Calculated properties

Calculations on splitting of CHCHCCCHCHCC* into CCCHCHCC* + C2H2* on the mixed aluminum/iridium-terminated IrAl(110) surface with harmonic transition-state theory on rev-vdW-DF2 (remark: this method missed its lab check on barriers) yield a log10(k_1/s⁻¹), forward step, T = 200 °C of -1.7, a log10(k_1/s⁻¹), forward step, T = 300 °C of 0.9, a log10(k_1/s⁻¹), forward step, T = 400 °C of 2.8 and a log₁₀(k_−1/s⁻¹), reverse step, per site with θ = 1 for each reacting adsorbate, T = 300 °C of 0.9. Calculations on an isolated HfO2(011) slab of 8 cation layers cleaved from the bulk polar orthorhombic Pmn21 phase (indexed on a 3.4 × 5.1 × 3.8 Å cell, bare, faces named by its polarization as cut) with r2SCAN+rVV10 (remark: not checked against measurements; the film left that phase as it relaxed, and what it became depends on the search; the phase may yet survive in DFT; a lower form may have been missed; the k-mesh can miss a band edge) yield an ionisation energy of the positively polarised face of 6.78 eV, an ionisation potential at the negatively polarised face of 6.78 eV, an electron affinity of the positive polar surface of 2.60 eV, an electron affinity χ of the negatively poled surface of 2.60 eV and a calculated band gap (counting any surface states) of 4.19 eV. With DFT-PBEsol, we obtain for substitutional Hf on the Cu site at the 1/2⟨110⟩ 60° dislocation in copper (Fm-3m) (Burgers vector 1/2⟨110⟩, line along ⟨110⟩, glide plane (111), one defect per 7.6 Å of line) a nearest-neighbor distance of Hf at the dislocation core of 2.57 Å, a Löwdin Q(Hf), core site of -0.62 e, a distance of the lowest-energy site from the dislocation core centre of 3.5 Å and a ΔV/V (Voronoi) of its most favorable site in the clean core of 5.9 %. Calculations on an isolated pair of neutral Ge and Se atoms (lowest electronic state found, positive if the Se end is positive) with scalar-relativistic r2SCAN yield a μ at 2 Å separation of -1.15 D. With a mean-field microkinetic model on rev-vdW-DF2 (worse than guessing on published processes), we obtain for thermal ALD of Mo3Si on Si-terminated Mo3Si(110) from MoO2Cl2, then SiH3CH3 (doses: 10 Pa for 2 s then 100 Pa for 10 s, with 5 s purges) (remark: this model missed its lab check; some by-products' volatility is assumed; saturation is unsure, as dense layers rebuild the surface; no growth of Mo3Si, with solid C favoured; that may be false, as this functional puts deposition too far uphill; not yet steady) a net Mo gain per ALD cycle at a substrate temperature of 100 °C of 0.011 atoms/nm², a net Si gain per ALD cycle at a substrate temperature of 100 °C of 0.0060 atoms/nm², a net Mo gain per ALD cycle at a substrate temperature of 200 °C of 0.00 atoms/nm² and a net Si gain per ALD cycle at a substrate temperature of 200 °C of 0.00 atoms/nm². With r2SCAN ΔSCF on r2SCAN+rVV10 geometries, we obtain for a Si atom (bonded to C and 3 Cl) of intact adsorbed Si(nPr)Cl3 on bare (0001)-oriented ruthenium surface (coverage 0.99 per nm²) (remark: its lab check passed, but had no case like this; at best metastable, as a reacted form is lower) a Si 2p3/2 binding energy (referenced to the Fermi level, calibrated to one measured line) of 102.79 eV. Calculations on the RuH2(PF3)* ⟶ RuH(PF3)* + H* dissociation on the mixed Ru/Si-terminated (110) facet of RuSi (CsCl type) with RPBE//rev-vdW-DF2 yield an E_TS − E_IS, with the adsorbed reactant as initial state of 0.59 eV. With DFT (r2SCAN), we obtain for an In atom (neighbours O at 2.06, 2.08, 2.18, 2.20 and 2.37 Å; nearest metal Zn at 3.25 Å; 4.43 Å from the defect) at an O vacancy (charge +1; the missing O was bonded to 2 In and 2 Ga; nearest metals Ga at 1.8 Å, Ga at 2.1 Å, In at 2.2 Å, In at 2.5 Å and Zn at 3.3 Å) in amorphous In-Ga-Zn oxide (In:Ga:Zn = 2:3:1) (remark: a learned potential made the glass; this form is never the stable one in HSE06) a s contribution to the local spin moment in the PAW sphere of 0.004 electrons, a n_p↑ − n_p↓ within the atomic PAW sphere of 0.003 electrons and a local d spin magnetization in the PAW sphere of 0.001 electrons. Calculations on the gas-phase electron–AuCl(C2H4) collision process yielding the Au(C2H4)⁺ fragment ion, a neutral Cl atom and 2 free electrons with B2GP-PLYP-D3(BJ)//ωB97X-D3(BJ) (remark: not checked against measurements) yield a thermodynamic threshold energy at 0 K of 11.24 eV. Calculations on the gas-phase reaction Si(NMe2) → Si + NMe2 with PBE0-D3(BJ) (remark: not checked against measurements) yield a BDE_298 of 378.8 kJ mol⁻¹ and a molar reaction entropy Δ_rS_m at 298 K and 1 bar of 145 J/(mol K). With DFT-PBEsol, we obtain for the band of the O-H stretch of OH bonded to Ge (the lower in wavenumber of 2 such; one mode per cell) at the reacting site after the step O-H* + HfCl4 → O-HfCl3* + HCl on OH/H-terminated Ge(100)-(2×1) (one of each per dimer, all OH on the same side of the dimer row) (1.3 nm² cell) (remark: not checked against measurements; the product may have lower forms; rough, from few k-points) an IR intensity per cell summed over both in-plane directions of 780 km/mol. With hybrid DFT (HSE06), we obtain for Hf0.5Zr0.5O2:In,Ta (6.25 and 6.25 cat%, respectively) in the monoclinic P21/c phase (stress-free, one quasi-random Hf14Zr14In2Ta2O64 cell) (remark: not checked against measurements) a mean optical dielectric constant of 4.42. With LAK on r2SCAN geometries, we obtain for an In atom (bonded to 5 O at 2.05 to 2.15 Å) in amorphous In-Ga-Zn oxide (In:Ga:Zn = 2:1:1) (defect-free, quenched sample 5) (remark: such values missed their lab check, which had only other elements; a learned potential made the glass) a nuclear quadrupole interaction constant C_Q(¹¹⁵In) of 168 MHz. Calculations on ZrCl4 adsorbed on bare W(110) (coverage 0.88 per nm², intact) with RPA@PBEsol//r2SCAN+rVV10 (remark: not checked against measurements; the RPA's k-mesh may be too coarse; partly dissociated, with a bond stretched by over 18%) yield a binding energy to the surface (negative if bound) of -3.05 eV. Calculations on 2H-stacked MoSe2 (P63/mmc) in which nitrogen substitutes for 2.08% of the selenium atoms (impurity density 6.7×10²⁰ cm⁻³) (bulk layered crystal, periodic array of neutral dopants, at the undoped r2SCAN+rVV10 lattice, no spin-orbit coupling) with TASK on r2SCAN+rVV10 geometries (remark: not checked against measurements; its carriers are neither clearly free nor bound; the valence band edge is ill-defined) yield an energy shift on doping of the lowest component of the split valence band maximum in the minority-spin channel of -0.400 eV, a minority-spin spectral weight of the lowest VBM sublevel of 32 %, an energy shift on doping of the second-lowest component of the split valence band maximum in the minority-spin channel of 0.270 eV and a minority-spin spectral weight of the second-lowest level of the split valence band edge of 64 %. Calculations on a single Mo adatom on α-cristobalite SiO2(101) with 4.9 NH2 per nm² (unreacted with the surface) with DFT-PBEsol (remark: the same calculation in r2SCAN+rVV10 missed its lab check; the surface is metastable, as it has a lower form) yield an energy released on adsorbing a free atom from vacuum (positive if exothermic) of 0.41 eV.